DFT results

Calculations on Si at the Σ9 (114)[1-10] symmetric tilt grain boundary in bcc Mo (1.19 solute atoms per nm²) with DFT-PBEsol (remark: the same calculation in r2SCAN missed its lab check) yield an energy change on moving the solute from its most stable bulk Mo site to the most stable segregation site (negative if bound) of -1.20 eV.